Calculated properties

cubic Co1 In1 Pd1 Zr1 [F-43m] | PBEsol | magnetic moment per atom: 0.00 Bohr magnetons per atom
orthorhombic Cu3 Ga2 P4 [Cmcm] | r2SCAN+rVV10 | magnetic moment per atom: 0.00 Bohr magnetons per atom
Mn4Ga3Ge [P4/mmm] | r2SCAN | magnetic moment per atom: 0.00 Bohr magnetons per atom
trigonal Co1 Ga2 Pt1 Te6 [P-31m] | r2SCAN+rVV10 | magnetic moment per atom: 0.00 Bohr magnetons per atom